DFT results

* Pt$_{3}$Si (C2/m): LDA computed band gap 0.0 eV
* HfMoSi (Fmmm): GGA-PBEsol computed band gap 0.0 eV
* ordered Ba$_{0.75}$Ca$_{0.25}$Se (P4/mmm), -4.5% uniaxial strain along [110], other dimensions held: TASK computed band gap 3.1 eV
* F$_{2}$NaO$_{2}$ (C2/m): HSE06 computed band gap 0.0 eV
* AcKSe2 (R-3m), -3% biaxial strain in the (0001) plane, other dimensions held: HSE06 computed band gap 3.1 eV
* ordered AlP$_{0.5}$As$_{0.5}$ (P$\bar{4}$m2), -1% biaxial strain in the (110) plane: TASK computed band gap 2.3 eV
* AsK$_{3}$Na$_{6}$P$_{2}$ (Immm): r²SCAN computed band gap 1.5 eV
* Au$_{8}$ScTa (P4/m): SG4 computed band gap 0.0 eV
* MoPd4 (R-3m), -0.75% biaxial strain in the (0001) plane: HSE06 computed band gap 0.0 eV
* ordered MgAl$_{0.5}$Ga$_{1.5}$O$_{4}$ (R$\bar{3}$m): HSE06 computed band gap 5.4 eV
* Ru$_{7}$Ti (P$\bar{6}$m2): r2SCAN+D3(BJ) computed band gap 0.0 eV
* Cd2HgZn2S5 (R3m): HSE06 computed band gap 1.7 eV